Simulation summary

When Pb at the Σ5 (210)[001] symmetric tilt grain boundary in fcc Cu (one solute atom per 0.86 nm²) is calculated with RPBE (remark: only its sign in r2SCAN was checked against measurements), the change in ideal work of separation per segregant atom, Rice-Wang thermodynamic model, segregant at its most favourable site on either fracture surface (negative if embrittling) is -1.27 eV.
When Cu_5 cluster on β-Si$_3$N$_4$(10$\bar{1}$0) with 4.5 NH$_2$ and 4.5 NH groups per nm² (putative global minimum, unreacted with the surface) is calculated with rev-vdW-DF2 (remark: the same calculation in r2SCAN+rVV10 missed its lab check; may include a change of the surface itself; an atom lies within the surface), the E$_{detach}$ (one atom to an isolated adatom) is 1.23 eV.
We ran PBE0-D3(BJ) on the gas-phase reaction CH3CH2CH2N(CH3)CH3 → HN(CH3)2 + CH3CHCH2 (remark: the same calculation in ωB97M-V missed its lab check on main-group barriers) and found that its activation enthalpy at 298 K (one step) is 274.2 kJ/mol and its entropy change on activation at 298 K and 1 bar, one step is 7 J/(mol K).
We ran r2SCAN meta-GGA on an O vacancy (charge +1; the missing O was bonded to 2 In, 1 Ga and 1 Zn; nearest metals Zn at 2.2 Å, In at 2.2 Å, In at 2.4 Å, Ga at 2.8 Å and Zn at 3.2 Å) in glassy InGaZnO$_4$ (remark: not checked against measurements; a learned potential made the glass; it may ionize in a larger cell; this form is never the stable one in HSE06) and found that its rms width of the whole ESR spectrum from In, Ga and H hyperfine coupling is 334.8 mT, its standard deviation of the full EPR spectrum due to In, Ga and H hyperfine splittings excluding the largest-contributing nucleus is 44.5 mT and its spin participation number divided by the number of atoms in the cell (N ≈ 170) is 0.058.
When the reaction Mo(CO)6 → Mo(CO)5* + CO at a full inhibitor layer of butyl(dimethylamino)dimethylsilane (bound by SiMe2(nBu)(NMe2) + H* → SiC6H15* + C2H7N; 2.1 per nm²), less one molecule per cell, on OH-terminated amorphous SiO$_2$ (4.1 OH nm⁻²) (cell footprint 1.45 nm², gas pressure set to 10 Pa) is calculated with transition-state theory on optB88-vdW//r²SCAN+rVV10 (remark: not checked against measurements; one patch of a glass that a learned potential made; the slab has a lower form; with estimated vibrations), the activation energy of the reaction from the adsorbed state, from the local Arrhenius slope at 250 °C is 1.29 eV, the log10 of the first-order rate constant for reaction of the adsorbed species, in s⁻¹, at 250 °C is -0.2, the log10 of the reverse rate constant in s⁻¹ at 250 °C is 8.0, the k$_B$ T² d ln k$_{des}$/dT for the gaseous product at 250 °C is 0.20 eV, the decadic logarithm of the rate constant for release of the gaseous product from the surface in s⁻¹ at 250 °C is 11.6 and the log10 of the reaction probability at 250 °C is -10.3.
When the S atom occupying a grain-boundary interstice in hcp Ru, asymmetric 70° boundary, (10 $\bar{6}$ $\bar{4}$ 1)/(8 $\bar{6}$ $\bar{2}$ $\bar{9}$) (site no. 2 of 76 in order of increasing energy from a machine-learning potential, 0.99 solutes per nm²) is calculated with r²SCAN + Landauer transport (remark: this method missed its lab check on pure metals' clean boundaries; the solute changed the boundary's structure), the solute-induced increase in specific grain boundary resistance is 0.033 fΩ m², the resistance-area product is 0.793 fΩ m², the mean probability of electron backscattering into the (10 $\bar{6}$ $\bar{4}$ 1) grain for incidence from that grain is 52.7 %, the mean probability of electron backscattering into the (8 $\bar{6}$ $\bar{2}$ $\bar{9}$) grain for incidence from that grain is 58.4 % and the Landauer–Büttiker conductance per unit area is 0.7011 ×10¹⁵ S/m².
When the splitting of CH$_2$CH* into CH$_2$* and CH* on the Al$_3$Ta(110) surface with aluminum as the outermost layer is calculated with optB88-vdW//rev-vdW-DF2 (remark: the same calculation in rev-vdW-DF2 missed its lab check), the transition-state energy relative to the adsorbed reactant is 1.27 eV.
When the etch step *AlCl + *Cl → AlCl2(g) (the Al is an adatom, and takes Cl from the terrace) on RuAl(110) with 1.0 Cl per nm² on the terrace (A = 1.00 nm² per surface cell) is calculated with r²SCAN+rVV10 (remark: r2SCAN+rVV10's magnetism here may be an artefact), the atomic charge of the reacting Cl atom at the transition state from Bader analysis is -0.78 e.
We ran CCSD(T) with measured sublimation enthalpies on the reaction Rh(EtCp)(cod)(g) + 15 NH3(g) → Rh(s) + 15 HCN(g) + 51/2 H2(g) (cod: 1,5-cyclooctadiene) and found that its ΔH$_r$ at 298 K is 26.12 eV.
We ran r²SCAN-D4//ωB97X-D3(BJ) on gaseous As(SiH3) (name: (silyl)arsenic) (remark: the singlet is spin-contaminated, so the true gap is probably about twice this) and found that its S–T gap E$_{singlet}$ − E$_{triplet}$ (without ZPVE) is 0.29 eV.
When an O atom (bonded to 1 In, 1 Ga and 1 Zn; 3.19 Å from the defect) at an O vacancy (charge +2; the missing O was bonded to 1 In, 1 Ga and 1 Zn; nearest metals Zn at 2.3 Å, Ga at 2.7 Å, In at 3.0 Å, In at 3.1 Å and Ga at 3.4 Å) in amorphous mixed oxide of indium, gallium and zinc in the atomic proportions 2:1:2 is calculated with r2SCAN meta-GGA (remark: not checked against measurements; a learned potential made the glass; without the cell's charged background, about 0.2 eV higher per unit of positive charge; with the core hole its sign may differ), the initial-state O 1s core-level binding energy shift relative to the O average in the defect-free film is -0.18 eV and the initial-state oxygen 1s core-electron binding energy minus that of the same atom without the defect is 0.10 eV.
We ran r2SCAN meta-GGA on H_i in a-In-Ga-Zn-O (In:Ga:Zn = 5:1:3) (charge -1, hydroxyl O bonded to In at 2.20 and 2.29 Å, next O at 1.88 Å from H) (remark: a learned potential made the glass; this method's wavenumbers just missed their lab check) and found that its ν_O-H (harmonic) is 3393 1/cm, its d_O-H is 0.982 angstrom and its Bader charge of the hydrogen atom is 0.57 e.